First-principles data

GGA-PBEsol predicts that PdLi2P (#216) has a logarithmic average phonon frequency ω_log of 13.5 meV, a London magnetic penetration depth of the defect-free crystal of 44 nm, a clean-limit coherence length of 115 nm, a superconducting gap anisotropy on the Fermi surface of 31 % and a λ_ep⟨(ħω)²⟩ of 339 meV².
GGA-PBEsol gives AlAg4O2 (#166) a logarithmic average phonon frequency ω_log of 15.4 meV and a λ_ep⟨(ħω)²⟩ of 73 meV².
GGA-PBEsol predicts that AlBe2La (#160) has a logarithmic average phonon frequency ω_log of 17.9 meV, a London magnetic penetration depth of the defect-free crystal of 69 nm, a clean-limit coherence length of 1342 nm and a λ_ep⟨(ħω)²⟩ of 353 meV².
GGA-PBEsol gives PtBaSi3 (#107) a logarithmic average phonon frequency ω_log of 21.8 meV, a London magnetic penetration depth of the defect-free crystal of 52 nm, a clean-limit coherence length of 613 nm, a superconducting gap anisotropy on the Fermi surface of 48 % and a λ_ep⟨(ħω)²⟩ of 332 meV².
GGA-PBEsol gives Au2Ra (#141) a logarithmic average phonon frequency ω_log of 6.0 meV and a λ_ep⟨(ħω)²⟩ of 16 meV².
GGA-PBEsol predicts that Ti3ScN4 (#139) has a logarithmic average phonon frequency ω_log of 36.7 meV, a London magnetic penetration depth of the defect-free crystal of 39 nm, a clean-limit coherence length of 135 nm, a superconducting gap anisotropy on the Fermi surface of 67 % and a λ_ep⟨(ħω)²⟩ of 1082 meV².
GGA-PBEsol predicts that Ru2MgSi (#225) has a logarithmic average phonon frequency ω_log of 18.0 meV, a London magnetic penetration depth of the defect-free crystal of 32 nm, a clean-limit coherence length of 1380 nm and a λ_ep⟨(ħω)²⟩ of 181 meV².
GGA-PBEsol gives RaRu2Sb2 (I4/mmm) a logarithmic average phonon frequency ω_log of 9.7 meV and a λ_ep⟨(ħω)²⟩ of 45 meV².
GGA-PBEsol predicts that YLaTe (#139) has a logarithmic average phonon frequency ω_log of 10.8 meV, a London magnetic penetration depth of the defect-free crystal of 80 nm, a clean-limit coherence length of 784 nm and a λ_ep⟨(ħω)²⟩ of 73 meV².
GGA-PBEsol predicts that Be4LaLiC4 (#123) has a logarithmic average phonon frequency ω_log of 33.9 meV, a London magnetic penetration depth of the defect-free crystal of 62 nm, a clean-limit coherence length of 37 nm, a superconducting gap anisotropy on the Fermi surface of 65 % and a λ_ep⟨(ħω)²⟩ of 1701 meV².
GGA-PBEsol gives InTi (#123) a logarithmic average phonon frequency ω_log of 19.0 meV and a λ_ep⟨(ħω)²⟩ of 116 meV².
GGA-PBEsol predicts that InCu4Zr (#216) has a logarithmic average phonon frequency ω_log of 12.5 meV, a London magnetic penetration depth of the defect-free crystal of 62 nm, a clean-limit coherence length of 2278 nm and a λ_ep⟨(ħω)²⟩ of 90 meV².
GGA-PBEsol predicts that Mg2AlB6 (P6/mmm) has a logarithmic average phonon frequency ω_log of 63.0 meV, a London magnetic penetration depth of the defect-free crystal of 36 nm, a clean-limit coherence length of 719 nm, a superconducting gap anisotropy on the Fermi surface of 409 % and a λ_ep⟨(ħω)²⟩ of 2147 meV².
r²SCAN predicts that LiMg2Al2B10 (P6/mmm) has a logarithmic average phonon frequency ω_log of 63.2 meV, a r2SCAN London penetration depth λ_L in the clean limit of 38 nm, a r2SCAN superconducting coherence length in the clean limit of 456 nm, a superconducting gap variation over the Fermi surface (r2SCAN) of 370 % and a r2SCAN product λ⟨ω²⟩ of EPC constant and mean square phonon frequency of 2310 meV².
GGA-PBEsol predicts that SnPt4RhP (#123) has a logarithmic average phonon frequency ω_log of 9.5 meV and a λ_ep⟨(ħω)²⟩ of 32 meV².
GGA-PBEsol predicts that GaPdGe (#216) has a logarithmic average phonon frequency ω_log of 10.0 meV, a London magnetic penetration depth of the defect-free crystal of 35 nm, a clean-limit coherence length of 436 nm, a superconducting gap anisotropy on the Fermi surface of 45 % and a λ_ep⟨(ħω)²⟩ of 120 meV².
GGA-PBEsol gives NaAl2Si2 (P-3m1) a logarithmic average phonon frequency ω_log of 15.6 meV, a London magnetic penetration depth of the defect-free crystal of 61 nm, a clean-limit coherence length of 877 nm and a λ_ep⟨(ħω)²⟩ of 243 meV².
GGA-PBEsol gives PtCa (#194) a logarithmic average phonon frequency ω_log of 9.8 meV and a λ_ep⟨(ħω)²⟩ of 29 meV².
GGA-PBEsol gives Sn2Pb2In (#139) a logarithmic average phonon frequency ω_log of 5.1 meV, a London magnetic penetration depth of the defect-free crystal of 35 nm, a clean-limit coherence length of 96 nm, a superconducting gap anisotropy on the Fermi surface of 36 % and a λ_ep⟨(ħω)²⟩ of 60 meV².
r²SCAN gives Tc2OsC (P-6m2) a logarithmic average phonon frequency ω_log of 29.6 meV, a r2SCAN London penetration depth λ_L in the clean limit of 36 nm, a r2SCAN superconducting coherence length in the clean limit of 1190 nm and a r2SCAN product λ⟨ω²⟩ of EPC constant and mean square phonon frequency of 635 meV².
GGA-PBEsol gives ZrCu2Zn (Fm-3m) a logarithmic average phonon frequency ω_log of 10.9 meV and a λ_ep⟨(ħω)²⟩ of 73 meV².
GGA-PBEsol predicts that SrRhN (P42/mmc) has a logarithmic average phonon frequency ω_log of 20.8 meV and a λ_ep⟨(ħω)²⟩ of 462 meV².
GGA-PBEsol predicts that OsMoBaP2 (#119) has a logarithmic average phonon frequency ω_log of 15.2 meV, a London magnetic penetration depth of the defect-free crystal of 66 nm, a clean-limit coherence length of 161 nm, a superconducting gap anisotropy on the Fermi surface of 36 % and a λ_ep⟨(ħω)²⟩ of 331 meV².
GGA-PBEsol predicts that AcThBiSb (R3m) has a logarithmic average phonon frequency ω_log of 9.6 meV and a λ_ep⟨(ħω)²⟩ of 31 meV².
GGA-PBEsol predicts that Tc3TaC (#221) has a logarithmic average phonon frequency ω_log of 17.0 meV, a London magnetic penetration depth of the defect-free crystal of 47 nm, a clean-limit coherence length of 189 nm, a superconducting gap anisotropy on the Fermi surface of 93 % and a λ_ep⟨(ħω)²⟩ of 250 meV².
GGA-PBEsol gives RhIrAl2 (Fm-3m) a logarithmic average phonon frequency ω_log of 17.7 meV and a λ_ep⟨(ħω)²⟩ of 116 meV².
GGA-PBEsol gives ZrThP2 (#166) a logarithmic average phonon frequency ω_log of 16.9 meV, a λ_ep⟨(ħω)²⟩ of 177 meV² and a μ₀H_c(0 K) of 0 mT.
GGA-PBEsol gives NaPdAg (Imma) a logarithmic average phonon frequency ω_log of 11.1 meV and a λ_ep⟨(ħω)²⟩ of 29 meV².
GGA-PBEsol gives Hg2TaHf2Ca (#123) a logarithmic average phonon frequency ω_log of 8.7 meV, a London magnetic penetration depth of the defect-free crystal of 61 nm, a clean-limit coherence length of 160 nm, a superconducting gap anisotropy on the Fermi surface of 54 % and a λ_ep⟨(ħω)²⟩ of 80 meV².
GGA-PBEsol gives Nb2B2C (R-3m) a logarithmic average phonon frequency ω_log of 30.6 meV, a London magnetic penetration depth of the defect-free crystal of 42 nm, a clean-limit coherence length of 47 nm, a superconducting gap anisotropy on the Fermi surface of 35 % and a λ_ep⟨(ħω)²⟩ of 1362 meV².
GGA-PBEsol gives Na2PdAg3 (R-3m) a logarithmic average phonon frequency ω_log of 10.4 meV and a λ_ep⟨(ħω)²⟩ of 23 meV².
GGA-PBEsol gives MgLa5 (#65) a logarithmic average phonon frequency ω_log of 6.2 meV, a London magnetic penetration depth of the defect-free crystal of 94 nm, a clean-limit coherence length of 19 nm, a superconducting gap anisotropy on the Fermi surface of 24 % and a λ_ep⟨(ħω)²⟩ of 80 meV².